compound, symmetry, system, method, remark, result
gaseous SiBr2I, -, name: dibromoiodosilyl radical, binary-encounter-Bethe (BEB) theory on G0W0 levels//ωB97X-D3(BJ), not checked against measurements, "electron-impact ionization rate coefficient (Maxwellian electrons, kT = 2 eV) 7.3e-16 m³/s; electron-impact ionization rate coefficient (Maxwellian electrons, kT = 3 eV) 5.5e-15 m³/s; electron-impact ionization rate coefficient (Maxwellian electrons, kT = 5 eV) 3.3e-14 m³/s; electron-impact ionization rate coefficient (Maxwellian electrons, kT = 10 eV) 1.5e-13 m³/s"
amorphous In-Ga oxide (In:Ga = 1:1), -, "Ga atom (bonded to 4 O; 2.94 Å from the defect) at an O vacancy holding one H (charge +1; as H on metal; the missing O was bonded to 3 Ga; nearest metals Ga at 1.7 Å, Ga at 2.0 Å, Ga at 2.3 Å, Ga at 3.3 Å and In at 3.5 Å)", DFT (r2SCAN), "not checked against measurements; a learned potential made the glass; without the cell's charged background, about 0.2 eV higher per unit of positive charge; with the core hole its sign may differ", initial-state Ga 1s binding-energy shift (relative to its element's mean in the defect-free film) 0.42 eV; initial-state Ga 1s binding-energy shift (relative to the same atom without the defect) -0.05 eV
"Ru(0001) + 1/4 ML O (hcp hollows, 2×2)", -, "band of the rock of CH2 bonded to C and Zn (mixed with the rock of CH3 bonded to C; one mode per cell) at the reacting site after the step ZnEt2 → ZnEt* + Et*, cell covering 1.0 square nanometres", DFT (PBEsol), such values missed their lab check in r2SCAN+rVV10; the product may have lower forms, harmonic wavenumber 592 cm-1
polar orthorhombic HfO2, "Pca21, orthorhombic", "complex formed by a tantalum-on-hafnium substitution and a zirconium-on-hafnium substitution (TaHf–ZrHf), charge -1, spin 1, about C1 symmetry, nucleus: Hf with 7 O at 2.05 to 2.22 Å, 3.46 Å from the atom with the most spin", r²SCAN on HSE06 geometries, the electron may be partly the host's own, net spin on the atom (in its Voronoi cell) 0.015 electrons
amorphous InGaZnO4 with 6.9 OH per nm², -, "band of the antisymmetric Hf-Cl stretch of Cl bonded to Hf (one mode per cell) at the reacting site after the step O-H* + O-HfCl3* → (O)2HfCl2* + HCl (earlier: HfCl4 binds at O-H and loses Cl as HCl), 1.2 nm² cell", r²SCAN+rVV10, "not checked against measurements; one small patch, and a learned potential made the glass; the product may have lower forms", "infrared intensity (per cell, field normal to the surface) 33 km/mol"
gaseous BMe, -, name: methylboron, G0W0@ωB97X-D3(BJ)//ωB97X-D3(BJ), -, "binding energy of occupied level 1 (counted from the highest, with levels of like energy grouped) 8.9 eV; binding energy of occupied level 2 (counted from the highest, with levels of like energy grouped) 15.4 eV; binding energy of occupied level 3 (counted from the highest, with levels of like energy grouped) 15.5 eV"
reaction Al(Me-amd)I* → AlI* + Me-amd* on Al/Cu-terminated η2-CuAl(001) (axes b < c < a), -, "Me-amd: N,N'-dimethylacetamidinate", rev-vdW-DF2, this method puts whole depositions too far uphill, reaction energy (each species adsorbed separately) 0.36 eV
the reaction MoOCl4* → MoOCl3* + Cl* on Si-terminated Mo3Si(110) precovered with 14.8 O per nm², -, 1.35 nm² cell, rev-vdW-DF2, "the layer has a lower arrangement that the search missed; the surface itself rearranges; the layer rearranges into a higher form than its reference, and a lower one may exist", Mo-Cl distance in the transition state (breaking bond) 3.28 Å; magnitude of the transition state's imaginary frequency (rigid slab) 20 cm-1; net Bader charge on the adsorbate in the transition state -1.41 e; zero-point correction to the forward barrier -0.01 eV